Calculated properties

compound & symmetry & case & functional & remark & result \\
\hline
Tl2MnGeCl6 & R-3, rhombohedral & neutral Cl_i, relative to the pure elements, supercell of 30 atoms & r2SCAN+rVV10 & not the ground state; doubtful: it includes the strain energy of another functional's geometry & formation energy -0.04 eV \\
Rh3Al4 intermetallic & R-3m, rhombohedral & (0001)-oriented surface, 6.7 Å thick & r²SCAN & - & surface energy 1.65 J/m2 \\
Mg5Sc4 intermetallic & I4/mmm, tetragonal & neutral Vac_Mg (next to 8 Mg and 4 Sc), 27-atom supercell & HSE06 & doubtful: the average over energy may be far from the value at the Fermi level itself, and can even change the other way & density of states within about 0.4 eV of the Fermi level 0.674 states/eV per atom \\
magnesium cadmium chloride MgCd2Cl6 & C2/m, monoclinic & atomically thin sheet, layer count 2 & HSEsol & - & ionization potential 8.89 eV \\
CuSiO3 & Pmma & Pd substituting for Cu, 1 in 6 & rVV10 & not the ground state & net spin moment of the cell 5 μB; largest spin moment on one atom 0.666 μB \\
strontium palladium gallium silicide SrPd2GaSi & P4/nmm, tetragonal & - & PET-MAD-S 1.6 (machine-learned potential) & - & lowest optical phonon at the zone centre (negative if imaginary) 65.00 cm⁻¹ \\
MgPtCu4 intermetallic & F-43m, cubic & neutral Vac_Cu, 24-atom supercell & r²SCAN & - & density of states within about 0.4 eV of the Fermi level 0.340 states/eV per atom \\
Cd4HgTe5 & I-4m2 & - & PBEsol & - & volume 34.2 Å³/atom \\
Sc8BiSbTe6 & Fmm2, orthorhombic & - & AM05 & - & density of states within about 0.4 eV of the Fermi level 0.667 states/eV per atom \\
W2Mo3 intermetallic & - & film, in (110) orientation,, thickness ≈ 9 Å, Nb substituted for the outermost Mo & r²SCAN & - & computed band gap 0.00 eV \\
NbMoS3Se & Pm & - & TM & doubtful: it includes the strain energy of another functional's geometry & formation energy -1.01 eV/atom \\
NiAg2Al5 & R3m & (11-20) surface, 7.1 Å film & LDA & doubtful: it includes the strain energy of another functional's geometry & surface energy 1.37 J/m2 \\